Computed values

According to PBEsol, Ca2Ag3 (Immm) has a volume of 23.5 Å³ per atom.
At the PET-OMat-S (machine-learned potential) level, ordered Ta0.5Nb0.5Mo2 (P-3m1) (remark: without LO-TO splitting) shows a highest optical phonon frequency at Γ of 249 cm⁻¹.
According to LDA, ordered Mg0.5Cd0.5Se0.25Te0.75 (Fmm2) (remark: doubtful: it includes the strain energy of another functional's geometry) has a formation energy per atom of -0.66 eV per atom.
At the r2SCAN level, ordered InP0.8As0.2 (R3m) shows a ρ of 4.882 g cm⁻³, an avg. NN distance rNN of 2.565 Å, an a-axis length of 4.205 Å, a length of lattice vector c of 51.51 Å and an average distance from the In site to its 4 nearest neighbors of 2.575 Å.
At the r2SCAN level, In5GaAs2Sb4 (C2) (+4.5% biaxial strain parallel to (001), zero out-of-plane strain) shows a softest optical mode frequency at q = 0 (negative if unstable) of 47.70 cm⁻¹.
At the rVV10 level, AlCrO2Cl2 (Pmm2) shows a softest optical mode frequency at q = 0 (negative if unstable) of 104.2 cm⁻¹.
At the PBEsol+D3(BJ)-ATM level, Al2Se5 (I4/m) (+1% biaxial strain in the (001) plane, other dimensions held) shows a strain-induced change in total energy of 1.094 meV atom⁻¹ and a mean in-plane stress (negative in compression) of 0.756 GPa.
According to HSE06, Ca2Al2O5 (Fmmm) has a volume of 11.4 Å³ per atom.
At the mBJ level, ScGe2NbO8 (I-4m2) shows a computed minimum direct band gap of 4.258 eV.
According to HSE06+D3(BJ), TiZr2S2Se4 (C2/m) has a computed minimum direct band gap of 0.967 eV.
At the PBEsol level, ordered Sc3ZnAl0.5In1.5 (I4mm) shows a vL (polycrystal) of 5.008 km s⁻¹, an aggregate shear-wave velocity VS of 2.802 km s⁻¹ and a ΘD (elastic) of 342.5 K.
According to r2SCAN, Be2Al2Si2P5N (P1) (uniaxial strain ε = -2.4% along [100]) has a computed minimum direct band gap of 1.169 eV.